Computed values

formula	space group	theory	highest magnetic moment on any atom [μB]	net magnetization [T]	energetic preference for ferromagnetism over the lowest-lying alternative ordering [meV per magnetic atom]
Fe2TiO5	C2	r2SCAN+U	3.93	0.00	-168